formula & symmetry & case & method & remark & result & measured \\
\hline
LaBiS & P4/nmm & -2.4% biaxial strain in the (001) plane & vdW-DF-cx & doubtful: the k-mesh, or the interpolation on it, may be too coarse & electronic DOS in a window of about ±0.2 eV centered on the Fermi energy 0.111 states/eV per atom & - \\
RbKMg2BiSb & Aem2 & - & PBEsol & - & theoretical density 4.194 g/cm^3; mean distance to the closest neighbouring atom 3.176 Å; unit-cell parameter a 9.752 Å; cell length b 9.711 Å; unit-cell parameter c 16.86 Å & - \\
Cd$_4$LaZn & Pmma & - & PET-OMAD-S (machine-learned potential) & - & bulk elastic modulus 60 GPa & - \\
YNi3Si2 & P6/mmm & on the lattice of YRh3Si2 & LDA & - & electronic DOS in a window of about ±0.2 eV centered on the Fermi energy 0.754 states/eV per atom; maximum atom-resolved spin moment 0.000 μ_B & - \\
ZrSnPtS$_6$ & P3m1 & - & LDA & doubtful: it includes the strain energy of another functional's geometry & formation energy per atom -0.91 eV/atom & - \\
SrZn$_5$ & F-43m & - & HSE06 & - & electronic DOS in a window of about ±0.2 eV centered on the Fermi energy 0.382 states/eV per atom & - \\
Pb$_3$Au$_2$Zn$_2$P$_4$ & P-3m1 & +2.4% shear strain between [11-20] and [0001] & PET-OMat-S (machine-learned potential) & - & strain energy per atom 1.023 meV per atom; shear stress 0.609 GPa & - \\
W2MoVTe8 & P3m1 & +0.75% biaxial strain in the (0001) plane & MS0 & - & maximum atom-resolved spin moment 1.169 μ_B & - \\
ordered In$_{0.5}$Al$_{1.5}$O$_3$ & C2/m & - & TPSS & - & m$_e$* 0.34 mₑ & - \\
wurtzite HgTe & P63mc & on the lattice of CdTe & HSE06 & - & theoretical bandgap energy 0.00 eV & unstrained HgTe (zincblende, F-43m): band gap = 0.0 eV (298 K, zero-gap, direct) \\
In$_2$AlP$_2$As & P3m1 & -1.6% biaxial strain in the (0001) plane & HSE06 & - & theoretical minimum direct band gap 1.395 eV; hole effective mass (harmonic mean over directions) 0.235 mₑ; strain energy per atom 6.288 meV per atom; average in-plane stress (σ$_{xx}$ + σ$_{yy}$)/2 (tensile > 0) -2.530 GPa & - \\
ordered CaS$_{0.25}$Se$_{0.75}$ & R-3m & - & PBEsol & - & theoretical bandgap energy 1.87 eV & - \\
B-Ta$_2$O$_5$ & C2/c & - & HSE06 & - & min. Ta–1NN distance 1.834 Å; d$_{max}$ from Ta to its first coordination shell 2.147 Å & - \\
CoPt2Ni3 & Pmmm & at 4 GPa & LDA & - & net magnetic moment μ 0.69 Bohr magnetons per atom & - \\
Zr$_2$N$_2$O & C2/m & - & MACE-MPA-0 (machine-learned potential) & - & mean atomic volume 12.6 Å^3/atom & - \\
HfZr$_2$CoNi$_2$Al$_3$ & Amm2 & -2% biaxial strain in the (001) plane & r2SCAN & - & electronic DOS in a window of about ±0.2 eV centered on the Fermi energy 0.590 states/eV per atom; strain energy per atom 9.074 meV per atom; average in-plane stress (σ$_{xx}$ + σ$_{yy}$)/2 (tensile > 0) -4.797 GPa & - \\
FeIr$_4$Mg$_3$ & P4/mmm & - & WC & - & electronic DOS in a window of about ±0.2 eV centered on the Fermi energy 0.685 states/eV per atom; spin polarisation near the Fermi level 40.33 %; maximum atom-resolved spin moment 2.776 μ_B & - \\
C$_{18}$H$_{16}$S$_2$ & P2$_1$/c & at 3 GPa & r²SCAN+rVV10 & - & m$_e$* 2.25 mₑ & - \\
orthorhombic SrMoO$_3$ & - & +1.5% uniaxial strain along [001] & HSE12+SOC & - & theoretical bandgap energy 0.00 eV & - \\
BaCaMnCoO$_5$ & I4/mmm & +2% uniaxial strain along [001], other dimensions held & HSE06 & - & net magnetic moment μ 0.78 Bohr magnetons per atom & - \\
Au$_7$Mn$_2$ & P-31m & - & r2SCAN & not the ground state & theoretical bandgap energy 0.00 eV & - \\
Nb$_3$GaN & Cmcm & - & HSE06 & - & mean atomic volume 14.3 Å^3/atom & - \\
ordered GeS$_{0.8}$Se$_{1.2}$ & P3m1 & - & rev-vdW-DF2 & - & electronic DOS in a window of about ±0.4 eV centered on the Fermi energy 0.287 states/eV per atom & - \\
ordered In$_{0.4}$Sc$_{0.6}$N & R3m & - & MACE-MPA-0 (machine-learned potential) & - & frequency of the lowest Γ-point optical mode (negative values denote imaginary frequencies) 55.68 cm⁻¹ & - \\